Computed values

F-43m AlSb(110) on P-4m2 CdZnTe2(112) [zincblende (110)] by HSE06 (remark: not checked against measurements) -> valence offset (film less substrate) 0.36 eV, conduction offset (film less substrate) 0.38 eV